Task: estimate the DFT (PBE) result for orthorhombic S₄SnW (Imma, no. 74).
Answer: volume 23.8 Å³/atom

Q: What does r2SCAN meta-GGA give for BaSrZr2O6 (P4/mmm) (+1.6% uniaxial strain along [001]) (remark: doubtful)?
A: The hole mass (harmonic mean over directions) is 1.319 m_e.

Q: What does Stillinger-Weber (force field) give for trigonal Cd₄S₅TeZn₂ (P3m1, no. 156) (under 0.5 GPa pressure)?
A: The lowest optical phonon at the zone centre (negative if imaginary) is 41.19 cm⁻¹.

Task: estimate the DFT (PBEsol) result for WMo6 (Fmmm) (+0.75% biaxial strain in the (001) plane).
Answer: volume 15.5 Å³/atom